GGA-PBEsol predicts that ScCoNiSi$_2$ in I$\bar{4}$m2, #119 (wavelength: 633, thickness: 10) has a minimum plasma energy over polarizations of 2.80 eV and a principal plasma energy ratio ħω_p,mid/ħω_p,max of 0.68. GGA-PBE predicts that Hf4N5 in I4/m (wavelength: 633, thickness: 10) has a minimum plasma energy over polarizations of 3.56 eV, a photon-energy span of the optically clear window above the lowest-lying plasmon mode of 0.42 eV, a R(633 nm) of 22 %, a localised surface plasmon Q factor (−ε$_1$/ε$_2$) for 633 nm light of 0.00, a lightness index L* of 60 and an a* (+ red, − green) of -7.